Calculated properties

LDA predicts that RuPt3 [Pm-3m] (remark: doubtful) has a ΔE_mix vs. Fm3̄m Pt and Fm3̄m Ru of 30.96 meV/atom.

LDA predicts that intermetallic RuPt [P4/mmm] (remark: doubtful) has a ΔE_mix vs. Fm3̄m Pt and Fm3̄m Ru of 10.62 meV/atom.